compound	space group	theory	heat of formation [eV/atom]
Co2GeAs5	C2/m	DFT-r2SCAN	-0.19
hexagonal N4 Si2 W1	P6̄m2	r²SCANh	-1.12